Compound & Space group & System & Theory & Defect formation energy [eV] \\
\hline
Si$_{5}$C$_{2}$Sn$_{3}$ & No. 8 & neutral silicon vacancy defect (next to 3 C), 30-site supercell, all Δμ = 0 relative to the elemental phases & PET-OMAD-S (machine-learned potential) & 3.98 \\